DFT results

Within r²SCAN+rVV10, HfCl4 adsorbed on a full inhibitor layer of butanethiol (bound by BuSH → C4H9S* + ½ H2; 5.6 per nm²) on bare TiN(100) surface (A = 1.78 nm² per cell) (remark: not checked against measurements; the reference layer relaxed to a lower form) is found to have a molecular adsorption energy (negative if bound) of -0.33 eV.
Within HSE06-D3(BJ)//r²SCAN+rVV10, (benzene)(1,3-cyclohexadiene)ruthenium adsorbed on a full inhibitor layer of (dimethylamino)trimethylsilane (bound by SiMe3(NMe2) + H* → SiC3H9* + C2H7N; 2.8 per nm²), less one molecule per cell, on non-crystalline SiO2 with 4.1 surface OH groups per square nanometer (A = 1.45 nm² per cell) (remark: not checked against measurements; one patch of a glass that a learned potential made; the slab has a lower form) is found to have a molecular adsorption energy (negative if bound) of -0.74 eV.
Within rev-vdW-DF2//r²SCAN+rVV10, RuO4 adsorbed on a full inhibitor layer of acetic acid (bound by AcOH → C2H3O2* + ½ H2; 7.6 per nm²) on pristine Ru(0001) (A = 1.57 nm² per cell) (remark: not checked against measurements; the adsorbed precursor is ionized, so this holds only at about one per cell) is found to have a molecular adsorption energy (negative if bound) of -1.04 eV.
Within r²SCAN+rVV10, tetrakis(dimethylamido)hafnium adsorbed on a full inhibitor layer of hexanethiol (bound by HexSH → C6H13S* + ½ H2; 6.1 per nm²), less one molecule per cell, on bare Cu(111) (1.48 nm² cell) (remark: not checked against measurements) is found to have a molecular adsorption energy (negative if bound) of -0.57 eV.
MoO2Cl2 adsorbed on a full inhibitor layer of dichlorodimethylsilane (bound by SiMe2Cl2 + H* → SiC2H6Cl* + HCl; 2.6 per nm²) on amorphous Si3N4, surface groups: 4.3 NH2/nm² + 4.3 NH/nm² (A = 1.16 nm² per cell) was studied in r²SCAN+rVV10 (remark: not checked against measurements; one patch of a glass that a learned potential made; the slab has a lower form), where its molecular adsorption energy (negative if bound) equals -0.82 eV.
Tetrakis(dimethylamido)hafnium adsorbed on a full inhibitor layer of diethyl sulfide (bound by Et2S → C2H5S* + C2H5*; 2.7 per nm²), less one molecule per cell, on pristine W(110) (A = 1.48 nm² per cell) was studied in r²SCAN+rVV10 (remark: not checked against measurements), where its molecular adsorption energy (negative if bound) equals -0.98 eV.
Within ωB97M-V//r²SCAN+rVV10, imidazole adsorbed on non-crystalline Al2O3 with 7.2 surface OH groups per square nanometer (A = 1.11 nm² per cell) (remark: not checked against measurements; one patch of a glass that a learned potential made; the slab has a lower form) is found to have a molecular adsorption energy (negative if bound) of -1.59 eV.
Bis(2,4-dimethylpentadienyl)ruthenium adsorbed on pristine Mo(110) (A = 1.12 nm² per cell) was studied in rev-vdW-DF2//r²SCAN+rVV10 (remark: this method missed its lab check on desorption; the adsorbed molecule has a nearly broken bond), where its molecular adsorption energy (negative if bound) equals -4.20 eV.
Within optB88-vdW//r²SCAN+rVV10, (cyclopentadienyl)tris(dimethylamido)hafnium adsorbed on a full inhibitor layer of acetylacetone (enol) (bound by Hacac + OH* → C5H7O2* + H2O; 3.3 per nm²) on non-crystalline HfO2 with 6.7 surface OH groups per square nanometer (A = 1.19 nm² per cell) (remark: not checked against measurements; one patch of a glass that a learned potential made) is found to have a molecular adsorption energy (negative if bound) of -0.99 eV.
Within r²SCAN+rVV10, HfCl4 adsorbed on a full inhibitor layer of acetic acid (bound by AcOH → C2H3O2* + H*; 3.2 per nm²) on clean (001) surface of C54-TiSi2 (A = 1.57 nm² per cell) (remark: not checked against measurements; the slab has a lower form) is found to have a molecular adsorption energy (negative if bound) of -1.64 eV.
Si2H6 adsorbed on Si0.5Ge0.5(100)-(2×1) with the dangling bond of each dimer atom saturated by one Cl (A = 1.22 nm² per cell) was studied in HSE06-D3(BJ)//r²SCAN+rVV10 (remark: not checked against measurements; a lower, reacted state exists; one random arrangement of the alloy), where its molecular adsorption energy (negative if bound) equals -0.31 eV.